cubic magnesium germanide / py-sc-fermi, on r²SCAN's energies with HSE06's band edges / Fermi level at 700 K, above the valence-band top: 0.18 eV / log10 of the free holes per cm³ at 700 K: 19.0